Ca3SiO4I2 in No. 2 by HSE06, on the structure from r2SCAN+rVV10, of the electrons alone, at long wavelengths → HSE06 refractive index 1.844, Δn (HSE06) 0.049
TiO2 in No. 12 by HSE06, on the structure from B3LYP, of the electrons alone, at long wavelengths → HSE06 refractive index 1.979, Δn (HSE06) 0.543 [experiment: TiO2 (anatase, I41/amd): refractive index 2.554 (at 589 nm); TiO2 (rutile, P42/mnm): size of the birefringence 0.287 (at 589 nm)]
NaRhGeO4 in No. 11 by HSE06, on the structure from r2SCAN, of the electrons alone, at long wavelengths → HSE06 refractive index 1.945, Δn (HSE06) 0.556
GdFe3O6 in P21/c by HSE06, on the structure from r2SCAN, of the electrons alone, at long wavelengths → HSE06 refractive index 2.293, Δn (HSE06) 0.057
Li2CN2 in No. 139 by HSE06, on the structure from r2SCAN, of the electrons alone, at long wavelengths → HSE06 refractive index 1.616, Δn (HSE06) 0.424
Be2Al3BS8 in No. 81 by HSE06, on the structure from r2SCAN, of the electrons alone, at long wavelengths → HSE06 refractive index 2.192, Δn (HSE06) 0.011
Cu2Nb4O11 in No. 4 by HSE06, on the structure from r2SCAN+U, of the electrons alone, at long wavelengths → HSE06 refractive index 2.384, Δn (HSE06) 0.121
KHI2 in No. 11 by HSE06, on the structure from r2SCANh, of the electrons alone, at long wavelengths → HSE06 refractive index 1.723, Δn (HSE06) 0.416
HoTaF8 in No. 66 by HSE06, on the structure from r2SCAN, of the electrons alone, at long wavelengths → HSE06 refractive index 1.414, Δn (HSE06) 0.040
perovskite BiInO3 in No. 33 by HSE06, on the structure from r2SCANh, of the electrons alone, at long wavelengths → HSE06 refractive index 2.256, Δn (HSE06) 0.094
Hf2Ti3GeO12 in No. 2 by HSE06, on the structure from r2SCAN, of the electrons alone, at long wavelengths → HSE06 refractive index 2.230, Δn (HSE06) 0.121
ordered Cd0.25Zn0.75SiAs2 in No. 81 by HSE06, on the structure from r2SCANh, of the electrons alone, at long wavelengths → HSE06 refractive index 3.215, Δn (HSE06) 0.018
Na4Sr(CN2)3 in Im-3m by HSE06, on the structure from r2SCAN, of the electrons alone, at long wavelengths → HSE06 refractive index 1.709, Δn (HSE06) 0.000
HgTiO3 in R-3 by HSE06, on the structure from r2SCANh, of the electrons alone, at long wavelengths → HSE06 refractive index 2.365, Δn (HSE06) 0.061
MoO3-II in P21/m by HSE06, on the structure from r2SCAN+rVV10, of the electrons alone, at long wavelengths → HSE06 refractive index 2.164, Δn (HSE06) 0.295 [experiment: MoO3 (Pnma): refractive index 2.3]
Ruddlesden–Popper Sr3Ti2O7 in No. 139 by HSE06, on the structure from r2SCAN, of the electrons alone, at long wavelengths → HSE06 refractive index 2.123, Δn (HSE06) 0.026
CaBi2Te4 in No. 166 by HSE06, on the structure from r2SCAN+rVV10, of the electrons alone, at long wavelengths → HSE06 refractive index 3.680, Δn (HSE06) 0.664
Ba3Nb5O14N in Pc by HSE06, on the structure from r2SCANh, of the electrons alone, at long wavelengths → HSE06 refractive index 2.186, Δn (HSE06) 0.034
olivine-type LiLuSiO4 by HSE06, on the structure from r2SCANh, of the electrons alone, at long wavelengths → HSE06 refractive index 1.711, Δn (HSE06) 0.034
Tl2SrTiS4 in No. 18 by HSE06, on the structure from r2SCAN+rVV10, of the electrons alone, at long wavelengths → HSE06 refractive index 2.491, Δn (HSE06) 0.037
BaIn2O4 in No. 33 by HSE06, on the structure from r2SCANh, of the electrons alone, at long wavelengths → HSE06 refractive index 1.865, Δn (HSE06) 0.050
Ga2Se5 in No. 87 by HSE06, on the structure from r2SCANh, of the electrons alone, at long wavelengths → HSE06 refractive index 2.973, Δn (HSE06) 0.577
Cr3O5 in No. 2 by HSE06, on the structure from r2SCAN+U, of the electrons alone, at long wavelengths → HSE06 refractive index 2.323, Δn (HSE06) 0.070
fergusonite YNbO4 in C2/c by HSE06, on the structure from r2SCAN, of the electrons alone, at long wavelengths → HSE06 refractive index 2.059, Δn (HSE06) 0.101
double perovskite Bi2NiMnO6 in No. 14 by HSE06, on the structure from r2SCAN+U, of the electrons alone, at long wavelengths → HSE06 refractive index 2.705, Δn (HSE06) 0.086
Lu2GeO5 in No. 58 by HSE06, on the structure from r2SCANh, of the electrons alone, at long wavelengths → HSE06 refractive index 1.713, Δn (HSE06) 0.042